Task: estimate the r2SCAN result for hexagonal WMoN₂ (#187).
Answer: calculated band gap Eg 0.0 eV

Q: What does CAM-B3LYP give for trigonal Ac₂S₂Te (#164)?
A: The calculated band gap Eg is 5.8 eV.